Calculated properties

the gas-phase reaction AsH2 → AsH + H was studied in a collision-limit estimate on r²SCAN-D4//PBE0-D3(BJ) (remark: not checked against measurements), where its upper-limit estimate of log10(k∞ / s⁻¹) at T = 200 °C equals -16.3, its upper-limit estimate of log10(k∞ / s⁻¹) at T = 300 °C equals -10.7 and its upper-limit estimate of log10(k∞ / s⁻¹) at T = 400 °C equals -6.8.
a single Ru adatom on Mo(110) with 0.25 ML Bi substituted into the top layer was studied in r²SCAN+rVV10 (remark: the added element's arrangement is assumed), where its closest Mo separation at the diffusion saddle point (lowest-barrier hop) equals 2.17 angstrom, its adatom z coordinate at the saddle point of the easiest hop, with the clean surface's topmost atom at z = 0 equals 0.85 angstrom, its Bader charge at the transition state of the lowest-barrier hop equals -0.40 e and its adatom spin moment magnitude (Hirshfeld) at the lowest-barrier hopping saddle point equals 0.00 Bohr magnetons.
The reaction Ge2H6(g) + H* → GeH3* + GeH4(g) (exchange with a surface group; the molecule's Ge atom gives one of its own H atoms to the leaving group, and takes the surface's) at a surface Ge atom on H-terminated Ge(111) (periodic surface cell, 1.25 nm²) was studied in r²SCAN+rVV10 (remark: not checked against measurements), where its reactant adsorption energy (negative if bound) equals -0.21 eV, its reaction energy after desorption of the gaseous product, relative to the separated reactants equals -0.29 eV, its reaction energy from separated reactants to adsorbed products, before desorption equals -0.42 eV and its E_des (product) equals 0.13 eV.
An O atom (bonded to 2 In and 1 Zn at 1.94 to 2.23 Å) in a-InGaZnO4 (low density, 5.24 g/cc) (quenched, defect-free, sample ID 4) was studied in r²SCAN with semicore states (remark: such values missed their lab check; a learned potential made the glass), where its oxygen-17 quadrupolar coupling C_Q equals 4.47 MHz.
Within r²SCAN molecular dynamics, one impact of a neutral 15 eV Ar atom on clean monoclinic HfO2(-111) surface (incident along the normal, aimed at a point 0.1 Å from the middle of the widest gap between the top atoms, on a line that passes 0.30 Å from O 2.0 Å below the top and 1.78 Å from Hf 1.5 Å below the top, slab at 0 K, depths below the host's highest atom, negative above it) (remark: one trajectory, not a mean) is found to have a PE gain (t = 50.9 fs) of 12.08 eV, a PE gain (t = 69.4 fs) of 6.70 eV, a PE gain (t = 82 fs) of 6.14 eV, a PE gain (t = 93.4 fs) of 5.65 eV, a PE gain (t = 104.3 fs) of 5.47 eV and a PE gain (t = 115.1 fs) of 4.78 eV.
Within r2SCAN meta-GGA, the fcc Rh(111) junction with an C areal density of 3.6 × 10¹⁸ m⁻² between the two Rh leads (bottom layer named first, in-plane close-packed rows parallel, upper lead aligned with lower lead) (remark: an idealized interface) is found to have a mean net atomic charge of interlayer C (Bader analysis) of -0.59 e and a minimum C–Rh separation of 2.00 angstrom.
Within r²SCAN on HSE06 geometries, Zn on Si's site next to interstitial Fe in diamond cubic Si (space group Fd-3m) (charge 0, spin 2, about Cs symmetry, nucleus: Si with 4 Si at 2.36 to 2.41 Å and 1 Fe at 2.75 Å, 2.75 Å from the atom with the most spin) (remark: the isotropic part lacks core polarization) is found to have a ²⁹Si a_iso of -7.50 MHz and an axial component b of the ²⁹Si hyperfine tensor (A∥ = a + 2b) of -1.15 MHz.
the Σ11 (441)/(-2-25)[1-10] asymmetric tilt grain boundary in rock-salt TiN was studied in r2SCAN meta-GGA (remark: not checked against measurements), where its separation work with plain, relaxed crystal surfaces as the final state equals 3.32 J/m2 and its perfect-crystal cleavage energy for the planes of the boundary equals 5.84 J/m2.
Within LAK on r²SCAN geometries, a Ga atom (bonded to 4 O; 3.25 Å from the defect) at an O vacancy holding one H (charge -1; as H on metal; the missing O was bonded to 2 In and 1 Zn; nearest metals In at 2.0 Å, Zn at 2.3 Å, In at 2.5 Å, Ga at 2.8 Å and Ga at 3.4 Å) in amorphous phase of In-Ga-Zn-O with 3:2:1 cation stoichiometry (remark: such values missed their lab check; a learned potential made the glass; it may ionize in a larger cell; metals trap two of the electrons, and in HSE06 such forms are almost never as stable as charge +1) is found to have a C_Q (e²qQ/h) of ⁷¹Ga of -10.9 MHz.
one Zn atom on free-standing monolayer 1T-PtSe2 with one Se vacancy in the upper face was studied in rev-vdW-DF2 on r²SCAN+rVV10 geometries (remark: not checked against measurements; assumes that the spin changes freely), where its Ea for penetration of the sheet from above, from the landing site equals 1.44 eV and its penetration barrier from below, relative to the landing site equals 0.76 eV.
the splitting of an adsorbed H2 molecule into 2 H adatoms on I-precovered Ru(0001), I coverage 5.9 nm⁻² (cell cross-section 1.02 nm^2) was studied in harmonic transition-state theory on rev-vdW-DF2 (remark: this method missed its lab check on clean surfaces' barriers), where its log10 of the rate constant of the forward reaction in s⁻¹ at 200 °C equals 13.0, its log10 of the rate constant of the forward reaction in s⁻¹ at 300 °C equals 13.0, its log10 of the rate constant of the forward reaction in s⁻¹ at 400 °C equals 13.1, its log10 of the reverse rate coefficient in s⁻¹ per surface site at 300 °C, for unit coverages of the reacting species equals 11.6 and its log10 of the probability of reaction per impinging gas molecule at 300 °C, provided the layer does not block it equals 0.0.
the gas-phase reaction SiHMe3 + NH3 → SiHMe2(NH2) + CH4 was studied in ωB97M-V//PBE0-D3(BJ), where its 298 K reaction enthalpy equals -55.4 kJ/mol, its ΔG_rxn at 298 K and 1 bar equals -56 kJ/mol, its ΔG_rxn at 500 K and 1 bar equals -56 kJ/mol and its ΔG_rxn at 700 K and 1 bar equals -56 kJ/mol.
Within r²SCAN+rVV10, antipolar o-Hf0.5Zr0.5O2 (Pbca) with 18.8% Fe cation substitution compensated by 4.69% vacancies on the O sublattice (0 GPa, Hf13Zr13Fe6O61 quasirandom supercell, single configuration) (remark: not checked against measurements) is found to have a total energy difference with respect to the polar Pca2_1 polymorph of -10.4 meV per formula unit.
Within r2SCAN meta-GGA, an O atom (bonded to 4 In; 3.59 Å from the defect) at interstitial H (charge -1; as a hydroxyl; nearest metals In at 2.7 Å, In at 2.7 Å, In at 2.7 Å, In at 2.8 Å and In at 2.9 Å) in a-InGaO (In:Ga = 3:1) (remark: such values missed their lab check; a learned potential made the glass; it may ionize in a larger cell; metals trap two of the electrons, and in HSE06 such forms are almost never as stable as charge +1) is found to have an oxygen-17 quadrupolar coupling C_Q of 4.57 MHz and an electric field gradient asymmetry parameter of 0.28.
Within optB88-vdW//rev-vdW-DF2, Ta(N(CH3)2)2(NH3) adsorbed on N-terminated ε-TaN(10-11) (remark: the same calculation in rev-vdW-DF2 missed its lab check) is found to have a ΔE_form (ref. Ta(s), CH4(g), NH3(g), H2(g)) of -0.33 eV.
The reaction O-H* + AsH3 → O-AsH2* + H2 on methylated amorphous SiO2 (a model of SiOCH), with 2.8 Si-CH3 and 1.4 OH per nm² (1.45 nm² cell, gas at 10 Pa) was studied in transition-state theory on ωB97M-V//r²SCAN+rVV10 (remark: not checked against measurements; one patch of a glass that a learned potential made; the slab may have a lower form), where its log10 of the rate coefficient for desorption of the gaseous product in s⁻¹ at 250 °C equals 12.4.
RhNb (space group P2/m) (r2SCAN-relaxed structure, b < a < c) was studied in HSE06 hybrid DFT (remark: the lattice has imaginary phonons at 295 K in one or more functionals), where its ⟨vF⟩ equals 5.49 ×10⁵ m/s.
Within rev-vdW-DF2, the reaction N2* → 2 N* on Si-terminated HfSi(210) (axes b < c < a) (remark: this method missed its lab check) is found to have a forward activation barrier from the adsorbed reactant of 0.74 eV and an Ea,app (from the gas-phase reactant) of 0.02 eV.
Within HSE06 hybrid DFT, Zn-doped wurtzite GaN with 12.5% cation substitution and compensating N vacancies on 4.17% of N sites (cell and ions relaxed to zero stress, one Ga42Zn6N46 SQS cell, single ferroelectric domain) (remark: the same calculation in r2SCAN+rVV10 missed its lab check) is found to have a piezoelectric modulus d33 of 3.1 pm/V, a piezoelectric modulus d31 of -1.6 pm/V, a piezoelectric modulus d15 of -3.4 pm/V and an effective piezoelectric coefficient d33,f of a clamped film along c of 2.22 pm/V.
Within B2GP-PLYP-D3(BJ)//ωB97X-D3(BJ), the gas-phase dissociation ZrF4(NCMe) → ZrF4 + MeCN (NCMe: acetonitrile) (remark: not checked against measurements) is found to have a bond dissociation energy (BDE) at 0 K of 0.81 eV.
Within rev-vdW-DF2, the reaction CoCp(CO)2* → Co(CO)2* + (Cp)* on Si-terminated CoSi2(111) (remark: this method puts whole depositions too far uphill) is found to have a reaction energy at infinite separation of the adsorbed species of -0.91 eV.
A Sc_Mo center in 2H-molybdenum(IV) sulfide (space group P6_3/mmc) was studied in r²SCAN+rVV10 with HSE06 band edges (remark: such peaks were too low in GaN; this method missed its lab check on levels), where its Eem (radiative e⁻ capture, initial charge 0) equals 1.28 eV.
ion-pair production in the gas phase (e + AlH2(AsH3) → AsH3⁺ + AlH2⁻ + e) was studied in PBE0-D3(BJ)//ωB97X-D3(BJ) (remark: not checked against measurements), where its Eth (thermochemical, 0 K) equals 9.23 eV.
An O atom (bonded to 4 Zn; 2.85 Å from the defect) at an O vacancy holding one H (charge -1; as H on metal; the missing O was bonded to 2 Ga and 1 Zn; nearest metals Zn at 1.6 Å, Ga at 1.8 Å, Zn at 3.0 Å, Ga at 3.2 Å and Zn at 3.3 Å) in a-GaZnO (Ga:Zn = 1:2) was studied in r2SCAN meta-GGA (remark: such values missed their lab check; a learned potential made the glass; metals trap two of the electrons, and in HSE06 such forms are almost never as stable as charge +1), where its oxygen-17 quadrupolar coupling C_Q equals -2.01 MHz and its electric field gradient asymmetry parameter equals 0.45.